Simulation summary

| compound | space group | functional | result |
|---|---|---|---|
| WTeS | R3m | r2SCAN+D4 | volume 21.5 Å³ per atom |
| Ba2ThP2 | R-3m, No. 166 | anisotropic Eliashberg theory in PBEsol | superconducting temperature by anisotropic Eliashberg theory 0.0 K |